First-principles data

| crystal | space group | theory | remark | result | experiment |
|---|---|---|---|---|---|
| CeFeGe3 | I4mm | PBE | - | mass per unit volume 7.49 g/cm^3; E_compound − E_competing phases -28 meV per atom; cohesive energy 4.60 eV atom⁻¹; density of states at the Fermi energy 0.88 per eV per atom | - |
| Na5LiSb2 | P4/nmm | r²SCAN+rVV10 | - | elastic shear modulus 16 GPa; modulus of elasticity in tension 39 GPa | - |
| CuAu-type CuGaS2 | - | r²SCAN+rVV10 | - | net spin moment 0.00 μ_B/atom | - |
| CdTiI6 | R3 | r²SCAN+D4 | - | mass per unit volume 5.03 g/cm^3 | - |
| B4SeS3 | R-3m | r²SCAN | - | electronic contribution to the dielectric constant from r2SCAN 5.76 | - |
| NaVN2 | P4/nmm | r²SCAN+rVV10 | - | calculated energy band gap 0.00 eV | - |
| ScCu4Au | F-43m | r²SCAN | - | bulk elastic modulus 145 GPa | - |
| RbLiBeF4 | P63 | an optimally tuned hybrid (PBE-based) | - | short-range HFX fraction αSR (tuned) 48.4 %; spread of the Wannier function used for tuning 1.48 Å² | - |
| Cs3FeAuO4 | C2/c | r²SCAN | - | mean atomic volume 22.2 Å^3/atom | - |
| TlCu(CN)2 | Immm | r²SCAN | - | net spin moment 0.00 μ_B/atom | - |
| Ta3W5C7 | P4/mmm | r²SCAN | - | elastic shear modulus 219 GPa; modulus of elasticity in tension 546 GPa | - |
| MgVBrCl3 | P2/m | r²SCAN linear response, Monte Carlo | - | antiferromagnetic ordering temperature T_N from linear-response exchange parameters 239 K | - |
| Mg2Co2O(OH)7 | Pm | r²SCAN | the magnetic order is undecided | net spin moment 0.16 μ_B/atom | - |
| Tl3BiS3 | R3m | r²SCAN+rVV10 | - | bulk elastic modulus 25 GPa | - |
| SrB6O4N4 | C2 | r²SCAN | - | bulk elastic modulus 90 GPa | - |
| FeCl2·2H2O | Immm | HSE06+D3 | - | calculated lowest direct bandgap 4.08 eV; mass per unit volume 2.56 g/cm^3 | FeCl2(H2O)2 (C2/m): density = 2.358 g/cm³ |